DFT results

## Fe₂PdGe in P4/mmm, No. 123
r²SCAN results
rms Fermi velocity: 5.54 10⁵ m/s
majority-spin plasma frequency squared minus minority-spin plasma frequency squared: 18.4 eV²

## Y2GaSbO7 in Imma
r²SCAN results
mh* along the heaviest direction: 4.53 m_e
energy separation to the next band at the valence band maximum: 0.32 eV
minimum interband spacing to the next-higher band over near-edge electron states: 1.32 eV
closest approach in energy of the top valence band to the next lower band around the VBM: 0.20 eV
energy of the lowest opposite-spin conduction state above the conduction band minimum: 0.00 eV
absolute VBM offset between spin channels: 0.00 eV